Computed values

crystal	symmetry	system	theory	remark	result
tetragonal MoSi2 (molybdenum disilicide)	I4/mmm	C11b phase, under uniaxial compressive stress along [110]	RPBE	not checked against measurements; in r2SCAN an instability sets in before the peak	ideal strength in compression (first peak of true stress vs. strain) 83.8 GPa; engineering compressive strain at the ideal compressive strength 17.2 %
GaAs	F-43m	in compression along [111], other stresses relaxed	HSE06 on r²SCAN geometries	not checked against measurements; in r2SCAN an instability sets in before the peak	compressive strength of the perfect crystal (estimated at the strain of the r²SCAN stress peak) 25.4 GPa
Al2O3	R-3c	corundum-type structure, in compression along [10-10], other stresses relaxed	GGA-PBEsol	not checked against measurements; in r2SCAN an instability sets in before the peak; the crystal gives way abruptly	ideal strength in compression (first peak of true stress vs. strain) 176.3 GPa; engineering compressive strain at the ideal compressive strength 25 %
hexagonal Ru (ruthenium)	P6_3/mmc	compressive loading in the [2-1-10] direction, uniaxial stress state	GGA-PBEsol	not checked against measurements; in r2SCAN an instability sets in before the peak	ideal strength in compression (first peak of true stress vs. strain) 127.7 GPa; engineering compressive strain at the ideal compressive strength 16 %
hexagonal Co (cobalt)	P6_3/mmc	compressive loading in the [10-10] direction, uniaxial stress state	RPBE	not checked against measurements; the functionals may not fail in the same way	ideal strength in compression (first peak of true stress vs. strain) 16.1 GPa; engineering compressive strain at the ideal compressive strength 7.4 %
cubic C (carbon)	Fd-3m	compressive loading in the [111] direction, uniaxial stress state	r²SCAN	not checked against measurements	ideal strength in compression (first peak of true stress vs. strain) 549.2 GPa; engineering compressive strain at the ideal compressive strength 27.2 %; ideal strength to Young's modulus ratio 0.445
hexagonal TaN (tantalum nitride)	P-6m2	WC-type crystal, [2-1-10] compressive loading, cell otherwise free to relax	r²SCAN	not checked against measurements; in r2SCAN an instability sets in before the peak	ideal strength in compression (first peak of true stress vs. strain) 296.6 GPa; engineering compressive strain at the ideal compressive strength 22.8 %; ideal strength to Young's modulus ratio 0.499
trigonal SiO2 (silica)	P3_121	low-quartz structure, compression ∥ [0001], zero lateral and shear stresses	GGA-PBEsol	not checked against measurements; in r2SCAN an instability sets in before the peak	ideal strength in compression (first peak of true stress vs. strain) 14.7 GPa; engineering compressive strain at the ideal compressive strength 20 %
hexagonal GaN (gallium nitride)	P6_3mc	wurtzite phase, under uniaxial compressive stress in the [2-1-10] direction	RPBE	not checked against measurements; in r2SCAN an instability sets in before the peak	ideal strength in compression (first peak of true stress vs. strain) 128.5 GPa; engineering compressive strain at the ideal compressive strength 26 %
cubic Mo (molybdenum)	Im-3m	compressive loading in the [100] direction, uniaxial stress state	GGA-PBEsol	not checked against measurements	ideal strength in compression (first peak of true stress vs. strain) 39.8 GPa; engineering compressive strain at the ideal compressive strength 11 %